First-principles data

Compound; Space group; System; Theory; Result
AlHfTa; P63/mmc; using the TiTaAl cell parameters; r²SCAN; "average distance from each atom to its closest neighbor 2.675 angstrom; ⟨dNN⟩ (Hf site, 11-fold coordination) 2.843 angstrom"
CuPdZr2; P4/mmm; [110] axis strained by +2%, remaining dimensions unchanged; r²SCAN; "average distance from each atom to its closest neighbor 2.843 angstrom; minimum first-shell coordination distance d_min of Pd 2.881 angstrom; maximum distance from Pd to its first-shell neighbors 3.366 angstrom"